Calculated properties

According to RPBE, the Si-terminated fluorite CoSi2(111) / about 10 Å of melt-quenched TaN / Si-terminated fluorite CoSi2(111) junction (the lowest in energy of 3 small samples, listed from the bottom up, close-packed rows parallel, the two leads aligned) (remark: the same calculation in r2SCAN missed its lab check; a learned potential made the glass) has a lowest unrelaxed work of separation among the cuts of 2.68 J/m2, a relaxed separation work at the cut weakest under rigid separation of 2.10 J/m2, a rigid work of separation (between the lower CoSi2 and the TaN) of 2.68 J/m² and a rigid work of separation (between the TaN and the upper CoSi2) of 3.66 J/m².

At the r²SCAN level, the fcc Cu(111) / ~15 Å melt-quenched TiN / fcc Cu(111) junction (mean of 3 small samples, listed from the bottom up, close-packed rows parallel, the two leads twinned) (remark: this method missed its lab check; a learned potential made the glass; the film is partly ordered) shows a lowest unrelaxed work of separation among the cuts of 2.06 J/m2 and a relaxed separation work at the cut weakest under rigid separation of 1.59 J/m2.